DFT results

crystal; case; theory; remark; ion-clamped dielectric constant in the a direction; relative permittivity at optical frequencies for E ∥ b; electronic (ion-clamped) permittivity along c
rocksalt MgO with 12 Mg replaced by Be in a supercell of 16 formula units; lowest-energy config. found, stress = 0, SG I4132, pseudocubic a ≤ b ≤ c; DFT-PBEsol; "the same calculation in PBEsol on the r2SCAN+rVV10 structure missed its lab check; the rock-salt cell is probably only metastable; the structure is a saddle, not a minimum"; 3.60; 3.60; 3.60